Simulation summary

Within HISS, substitutional La at the Si site near the interface between SiO2 and the polar faces of 4H-SiC (0.9 Å deep in 4H-SiC from interface 2, SiO2 on the (000-1) C face, 4-fold C-coordinated site) (remark: one site in one model; includes a wider rearrangement of the stack; not converged with the cell's size) is found to have an effective correlation energy U (charge -1) of 1.73 eV.
Within HSE06, Ag_i point defect near the interface of a-HfO2 on a-InGaZn4O7 (in a-InGaZn4O7, 3.7 Å from interface 2, nearest neighbours 4 O (q = +5) and 3 O + 3 Zn (q = +1)) (remark: one site in one model; includes a wider rearrangement of the stack; involves a charge at which the stack's own anions bond to each other; the defect moves or rebonds away from this site; its depth differs with its charge) is found to have an effective correlation energy U (charge +3) of 0.71 eV and an effective correlation energy U (charge +2) of -0.81 eV.
Within r2SCAN, interstitial Si near the interface of SiO2 on Si(001) (model 3) (depth 2.3 Å in amorphous SiO2 measured from interface 1, bonds to 2 O and 2 Si in the +2 charge state and to 3 Si in the -2 state) (remark: one site in one model; includes a wider rearrangement of the stack; the defect moves or rebonds away from this site; not converged with the cell's size; its depth differs with its charge; the same calculation in HSE06 missed its lab check) is found to have an effective correlation energy U (charge +1) of -1.62 eV, an effective correlation energy U (charge 0) of 4.13 eV and an effective correlation energy U (charge -1) of -0.43 eV.